First-principles data

IGZO (R3m), In-site vanadium, ordered structure, +2 charge state, defect concentration 1×10²⁰ cm⁻³, electron-phonon scattering neglected / PBEsol (partly with r²SCAN force constants) + T-matrix and Boltzmann transport (remark: the same calculation in r2SCAN missed its lab check on dopants that give free carriers; the defect's scattering is probably a little low; the change in the bonds probably reaches beyond the atoms calculated; the real, disordered material conducts heat much less well) / mean phonon-defect scattering rate (0.5 THz): 0.082 ns⁻¹ / mean phonon-defect scattering rate (1 THz): 1.1 ns⁻¹ / mean phonon-defect scattering rate (1.5 THz): 6.2 ns⁻¹ / mean phonon-defect scattering rate (2 THz): 23 ns⁻¹ / mean phonon-defect scattering rate (3 THz): 100 ns⁻¹ / mean phonon-defect scattering rate (4 THz): 93 ns⁻¹